Calculated properties

## Sr3Nb2O7 (space group I4/mmm), neutral Nb interstitial, 24-atom cell, from the pure elements
r2SCAN+D3(BJ)-ATM results
defect formation energy: 9.6 eV

## triclinic MgSc2VO6 (space group #1), neutral vacancy on the oxygen sublattice (site 1 of 6), 30-atom host supercell, chemical potentials taken from the elemental phases
PBEsol results
defect formation energy: 5.5 eV

## hexagonal TiNiSi (space group #189), neutral vacancy on the nickel sublattice, 27-atom host supercell, chemical potentials taken from the elemental phases
MACE-MPA-0 (machine-learned potential) results
defect formation energy: 2.2 eV

## tetragonal ZrCrB (space group #129), neutral vacancy on the zirconium sublattice, 24-atom host supercell, chemical potentials taken from the elemental phases
HSE06 results
remark: doubtful: it includes the strain energy of another functional's geometry
defect formation energy: 5.1 eV

## Sn7Ge9 (space group P3m1), neutral Ge vacancy (site 9 of 9), 48-atom cell, Ge-rich
r2SCAN+D3(BJ)-ATM results
remark: doubtful: it includes the strain energy of another functional's geometry
defect formation energy: 1.7 eV

## tetragonal AgCu2BiF8 (space group #97), neutral silver on the copper site, 24-atom host supercell, chemical potentials taken from the elemental phases
SevenNet-0 (machine-learned potential) results
defect formation energy: 1.1 eV

## rhombohedral Mg4CdTe5 (space group #160), neutral vacancy on the tellurium sublattice (site 1 of 5), 30-atom host supercell, chemical potentials taken from the elemental phases
r2SCAN results
defect formation energy: 3.6 eV

## InGa7PSb7 (space group Cm), neutral Sb vacancy (site 1 of 7), 32-atom cell, from the pure elements
MS0 results
remark: doubtful: it includes the strain energy of another functional's geometry
defect formation energy: 2.5 eV